| Crystal | Symmetry | Case | Method | Remark | Result |
|---|---|---|---|---|---|
| Zr2Sr3O7 | I4/mmm, no. 139 | start: r²SCAN | G0W0 from r²SCAN | - | minimum direct G0W0 band gap (r2SCAN starting point) 5.78 eV; difference between the direct and fundamental band gaps (G0W0 from r2SCAN) 0.30 eV |
| Pd3Te8 | R-3, no. 148 | (01-12) facet | r²SCAN+rVV10 | - | surface energy per unit area 0.54 J/m2 |
| wurtzite-stannite SnHgAg2Se4 | - | - | r²SCAN+rVV10 | - | elongation of the Wulff shape 1.4; flatness of the minimum-surface-energy crystal shape 1.27; area-weighted mean surface energy from the Wulff construction 0.329 J/m2; E_form (5 nm NP) -0.186 eV/atom; degree of sphericity of the equilibrium crystal habit 0.87 |
| Zr3MgN4 | I4/mmm, no. 139 | - | RPA on RPBE's orbitals, for r²SCAN's lowest face | - | surface energy γ (RPA) 1.68 J/m2 |
| NdLiS2 | I41/amd, no. 141 | - | DD-r²SCANH | 4f levels left out | smallest vertical gap relative to the band gap Eg, both from DD-r2SCANH 0.06 eV |
| ZnIr4Sc3 | P4/mmm, no. 123 | - | DFT (LDA) | - | E_form -0.85 eV/atom |
| Al2Cu2Se3S | C2, no. 5 | Mg_Al center | the study of a defect (r²SCAN, against HSE06's band edges) | - | defect formation energy E_f (EF at midgap, most favorable chemical potentials) -0.04 eV |
| TmAsS | Pnma, no. 62 | (100) facet | RPBE | - | adsorption energy of atomic nitrogen at the GGA-RPBE level 2.20 eV |
| Cu2GeO3 | Cc | interstitial Ag | r²SCAN, against HSE06's band edges | - | donor level below the CBM 0.65 eV; acceptor transition level relative to the valence band maximum 0.90 eV; min(ET − EV, EC − ET) for the deepest defect level 0.65 eV |
| AlPt2NdSi | P4/nmm, no. 129 | - | DFT-r2SCAN | - | mass density 10.68 g/cm³; energy above the lowest-energy combination of other phases -8 meV atom⁻¹; DOS(EF) 0.57 per eV per atom |
| Fe2WO6 | P42/mnm | - | r²SCAN+U+rVV10 | - | E_form -1.92 eV/atom |
| Nb4Bi5AgO18 | Cm, no. 8 | - | r²SCAN+rVV10 | - | modulus of rigidity 52 GPa; Young's modulus 128 GPa |
| RhPS | P213, no. 198 | - | r²SCAN+rVV10 | - | total magnetic moment per atom 0.00 Bohr magnetons per atom |
| orthorhombic aluminum molybdate | - | Va_O⁰ center, O-rich growth conditions | DFT-r2SCAN | - | E_f 5.22 eV |
| Mn9Zn3O16 | P-4m2, no. 115 | (103) facet | DFT-r2SCAN | - | surface energy per unit area 1.17 J/m2 |
| Zn2MnBa2As2O2 | I4/mmm, no. 139 | - | DFT-r2SCAN | - | bulk modulus B 68 GPa |
| Gd2Mn3Cu9P7 | P-6 | - | DFT-r2SCAN | - | E_form -0.57 eV/atom |
| ZrTi2C2 | R-3m | (01-18) surface | DFT-r2SCAN | - | surface energy per unit area 1.86 J/m2 |
| K2CO3 | P21/c | - | r²SCAN+rVV10 | - | bulk modulus B 37 GPa |
| HfK4Se4 | P42/nmc, no. 137 | - | r²SCAN+rVV10 | - | relative area of the {001} form in the equilibrium morphology 1.4 % |
| AgPd5Te | P4/mmm, no. 123 | - | DFT-r2SCAN | - | bulk modulus B 142 GPa |
| CuMgAs | Pnma, no. 62 | - | DFT-r2SCAN | - | mass density 5.56 g/cm³; energy above the lowest-energy combination of other phases 13 meV atom⁻¹; atomisation energy per atom 3.26 eV/atom |
| δ-tungsten trioxide | - | (001) facet | DFT-r2SCAN | - | E_ads(H2O) on a metal or metalloid ion -0.99 eV; E_ads(CO) on a metal or metalloid ion -0.42 eV; ΔΔE_ads(CO − H2O) at a metal/metalloid ion site 0.57 eV |
| kesterite ZnAg2GeS4 | - | - | HSE06 with spin-orbit coupling where it matters, averaged at 300 K, over all directions | - | average hole effective mass (HSE06) 1.10 m₀ |